the aqueous cleavage of the Si-N bond of Si(NHSiH3)(NH2)2-NH2 (a cluster model of silicon nitride) by HF with H3PO4, 3 further explicit waters, etchant at 1 mol/L, its parts already together, associative path | LC-ωPBE-D3(BJ)/SMD//B3LYP-D4 (remark: this method missed its lab check; the change with temperature is unreliable; ωB97M-V's Si-N barriers are far below those from measured etch rates) | log10 of the pseudo-first-order Eyring rate constant per bond in s⁻¹ at 80 °C and 1 mol/L preassociated etchant 0.3 | log10 of the pseudo-first-order Eyring rate constant per bond in s⁻¹ at 160 °C and 1 mol/L preassociated etchant 2.8
the reaction AlH2(N(CH3)2)* → AlH(N(CH3)2)* + H* on Al/Ru-terminated RuAl(110) | r2SCAN+rVV10//rev-vdW-DF2 (remark: this method puts whole depositions too far uphill; the slab's lower magnetic state isn't used) | reaction energy E_rxn, non-interacting separate adsorbates 0.03 eV
diamond (C), native carbon interstitial adjacent to a substitutional arsenic impurity (C_i–As_C), lowest-energy structure taken separately for each charge | DD-r2SCAN | V_rel (q = -1, E_F = VBM) 21.1 Å^3 | V_rel (q = -1, E_F = CBM) 20.2 Å^3 | lowest (most negative or least positive) strain derivative of the formation energy among defect orientations, (001) biaxial tension, charge state -1, Fermi level at the valence band maximum -1348 meV/% | (dE_f/dε_∥)_max over orientations, (001) biaxial strain, tension positive, q = -1, E_F = E_VBM -606 meV/% | strain derivative of the defect formation energy for uniaxial stress along [110] (tensile strain positive), charge state -1, E_F at the VBM, minimum over defect orientations -742 meV/% | maximum strain derivative of the defect formation energy over orientations, uniaxial tension along [110], charge state -1, Fermi level at the VBM -255 meV/%
CH3 adsorbed on Mo(321) precovered with 7.2 Cl per nm², 1.11 nm² cell | rev-vdW-DF2 (remark: this method missed its lab check on clean surfaces) | E_ad (negative = bound) -2.36 eV | E_ads − E_ads(clean surface), positive if weaker 0.45 eV
m-HfO2, strontium substituting for hafnium adjacent to niobium substituting for hafnium (Sr_Hf–Nb_Hf), lowest-energy structure taken separately for each charge | HSE06 (remark: the pair may not be bound; not checked against measurements) | V_rel (q = -3, E_F = VBM) 16.7 Å^3 | V_rel (q = -3, E_F = CBM) 16.5 Å^3
polar orthorhombic (Pca21) Hf0.5Zr0.5O2 with Sn on 6.25% of the cation sites, lattice-matched to the polar phase's (001) plane under +2% biaxial strain, own minimum-energy orientation, cation disorder from a single Hf15Zr15Sn2O64 SQS | r2SCAN+rVV10 | effective coordination number of Sn 6.0 | mean Sn bond length 2.093 Å | effective coordination number of Hf 6.5 | mean Hf bond length 2.135 Å | effective coordination number of Zr 6.6 | mean Zr bond length 2.151 Å
the reaction RhH(CO)4* → Rh(CO)4* + H* on Rh(111) precovered with 6.0 NH per nm², 1.01 nm² cell | rev-vdW-DF2 (remark: this method missed its lab check on clean surfaces' barriers; the layer rearranges into a higher form than its reference, and a lower one may exist; the top lies below the separated reactants or products) | E_TS − E(gas-phase reactant) -3.00 eV
amorphous In-Ga mixed oxide with a molar In-to-Ga ratio of 1:2, O atom (bonded to 1 In and 2 Ga; 2.85 Å from the defect) at an O vacancy (charge 0; the missing O was bonded to 2 In and 1 Ga; nearest metals In at 1.6 Å, Ga at 1.8 Å, In at 2.7 Å, Ga at 3.0 Å and Ga at 3.3 Å) | HSE06 on r2SCAN geometries (remark: such values missed their lab check; a learned potential made the glass) | oxygen-17 quadrupolar coupling C_Q 5.97 MHz
AlN, zirconium substituting for aluminum adjacent to scandium substituting for aluminum (Zr_Al–Sc_Al), charge 0, spin 1/2, about C1 symmetry, nucleus: Al with 4 N at 1.84 to 1.91 Å, 5.35 Å from the atom with the most spin | DD-PBE0 on HSE06 geometries (remark: the isotropic part lacks core polarization) | isotropic component of the aluminum-27 hyperfine interaction 15.4 MHz | axial part b of the aluminum-27 hyperfine interaction (A∥ = A_iso + 2b) 0.74 MHz
amorphous mixed oxide of indium, gallium and zinc in the atomic proportions 1:1:2, Zn atom (bonded to 4 O; 2.78 Å from the defect) at interstitial H (charge -1; as H on metal; nearest metals Zn at 1.7 Å, Zn at 1.8 Å, Zn at 2.8 Å, Zn at 3.0 Å and In at 3.0 Å) | r2SCAN (remark: such values missed their lab check; a learned potential made the glass; usually not the lowest form at this charge; the sign means little, as η is near 1) | ⁶⁷Zn quadrupolar coupling constant C_Q -16.7 MHz | asymmetry parameter of the nuclear quadrupole interaction 0.97
gaseous SiEtCl2, name: dichloro(ethyl)silicon | binary-encounter-Bethe (BEB) theory on G0W0 levels//ωB97X-D3(BJ) (remark: not checked against measurements) | electron energy at which the ionization cross section peaks 68 eV
amorphous In-Zn oxide (In:Zn = 1:2), In atom (bonded to 4 O; to 5 O without the defect; 1.85 Å from the defect) at an O vacancy with one H 2.6 Å away (charge -1; as H on metal; the missing O was bonded to 2 In and 1 Zn; the metals nearest to the vacant site are Zn at 1.7 Å, In at 1.7 Å, In at 1.9 Å, In at 3.2 Å and Zn at 3.7 Å) | r2SCAN (remark: such values missed their lab check, which had only other elements; a learned potential made the glass; metals trap two of the electrons, and in HSE06 such forms are almost never as stable as charge +1) | ¹¹⁵In quadrupolar coupling constant C_Q -130 MHz | asymmetry parameter of the nuclear quadrupole interaction 0.48
surface step Al(C2H5)3(ads) → Al(C2H5)2(ads) + C2H5(ads) on Al/Ni-terminated NiAl(110) with a preadsorbed PF3 coverage of 2.1 nm⁻², 0.94 nm² surface supercell | r2SCAN+rVV10//rev-vdW-DF2 (remark: the same calculation in rev-vdW-DF2 missed its lab check on clean surfaces' barriers) | transition-state energy relative to the adsorbed reactant 0.04 eV | E_TS − E(gas-phase reactant) -1.25 eV | TS energy shift, covered minus clean surface, gas-referenced -0.07 eV
bare tetragonal SrTiO3(001), TiO2-ended, ordered monolayer of the thiol C12H26S (R-SH → RS* + H*, R = dodecyl, H* on a surface anion), 4.95 molecules/nm², 3 per cell | rev-vdW-DF2 (remark: this kind of calculation missed its lab check; such changes were mostly too negative; protons moved, so the layer isn't quite the equation's product) | vacuum level shift ΔE_vac on coating, excluding band bending -0.38 eV
adsorbate-free Ru(0001), band of the antisymmetric deformation of CH3 bonded to N (mixed with the umbrella of CH3 bonded to N; the higher in wavenumber of 2 such; 2 modes per cell) at the reacting site before the step NMe2* → NMe* + CH3* (earlier: NMe2 is adsorbed alone), 1.0 nm² supercell | PBEsol (remark: not checked against measurements) | IR intensity per cell with the field normal to the surface 2.3 km/mol
amorphous Si2N2O with 1.7 NH2, 3.4 OH and 3.4 NH per nm², reaction NH2* + H2S → SH* + NH3 (surface group's replacement), 1.18 nm² surface cell | HSE06-D3(BJ)//r2SCAN+rVV10 (remark: one patch of a glass that a learned potential made) | calculated band gap of the thin slab before the reaction step (surface states included) 5.20 eV | energy of the slab's highest occupied state with respect to vacuum prior to reaction -6.25 eV | slab LUMO energy relative to vacuum before the reaction step -1.06 eV | calculated thin-slab band gap with surface states for the activated complex 4.53 eV
beta-Ga2O3 (010) (clean surface), C atom (in CH3AlCl; bonded to 3 H and Al) of reacted AlMe2Cl (split into CH3AlCl (on Ga and O) and CH3 (on Ga)), surface coverage 0.73 nm⁻² | HSE06 ΔSCF on r2SCAN+rVV10 geometries (remark: not checked against measurements; the surface is metastable, as it has a lower form; other products may be lower) | C 1s core-level shift with respect to C bound to 3 H and Al in gaseous dimethylaluminum chloride -0.60 eV
Si–Br bond scission by HF2⁻(aq) in the Si(SiH3)3–Br cluster representing a halogen-etched Si surface, 6 additional explicit water molecules, 1 M etchant, associative mechanism | PBE0-D3(BJ)/SMD//B3LYP-D4 (remark: this method missed its lab check; the change with temperature is unreliable) | log10 of the Eyring rate constant per bond (s⁻¹) at 80 °C and 1 M etchant 6.8
amorphous In-Ga mixed oxide with a molar In-to-Ga ratio of 2:1, O atom (bonded to 4 In; 2.93 Å from the defect) at interstitial H (charge -1; as H on metal; nearest metals In at 1.8 Å, In at 1.9 Å, In at 2.9 Å, In at 3.0 Å and Ga at 3.7 Å) | r2SCAN (remark: such values missed their lab check; a learned potential made the glass; usually not the lowest form at this charge; the sign means little, as η is near 1) | oxygen-17 quadrupolar coupling C_Q -1.67 MHz | asymmetry parameter of the nuclear quadrupole interaction 0.94
bare Al(111), band of the antisymmetric C-H stretch of CH3 bonded to N (4 modes per cell) at the reacting site after the step SiMe3* → SiMe2* + Me* (earlier: SiMe3(NMe2) dissociates at its bond to NMe2), 1.1 nm² cell | r2SCAN+rVV10 (remark: such values missed their lab check in r2SCAN+rVV10; the product may have lower forms) | position of the band's lowest-lying mode in the harmonic approximation 3032 cm^-1 | ω_harm (highest mode of the band) 3081 cm^-1
TiC (space group Fm-3m), interstitial osmium diffusion | PBEsol on r2SCAN geometries (remark: not checked against measurements) | 3D migration barrier 1.58 eV | highest saddle-point energy along the Os diffusion path relative to bulk Os 10.25 eV
InP, antisite phosphorus on the indium sublattice adjacent to antisite phosphorus on the indium sublattice (P_In–P_In), charge -1, spin 1/2, about C1 symmetry, nucleus: P with 3 P at 2.22 to 2.26 Å, part of the defect, 4.81 Å from the atom with the most spin | HSE06 (remark: this charge is never the stable one; rough, as it's sensitive to the k-mesh; the isotropic part lacks core polarization) | A_iso(³¹P) -7.91 MHz | axial hyperfine parameter b of phosphorus-31 (with A∥ = a + 2b) 2.59 MHz
transition state of the gas-phase abstraction Ni(Me-amd)2 + CH3 → Ni(CH3NC(CH3)NCH2)(Me-amd) + CH4, doublet path; Me-amd: N,N'-dimethylacetamidinate | ωB97X-D3(BJ) | absolute frequency of the imaginary mode 1431 cm^-1 | overall charge on the first reactant's atoms by Hirshfeld (stockholder) partitioning 0.04 e | integrated spin density on the atoms of reactant 1 0.42
InAs (space group F-43m), in biaxial tension in (111), equal strains in the plane, free along its normal | r2SCAN | in-plane Cauchy stress (σ_1 + σ_2)/2 under 24% biaxial strain 9.93 GPa | in-plane Cauchy stress (σ_1 + σ_2)/2 under 26% biaxial strain 9.74 GPa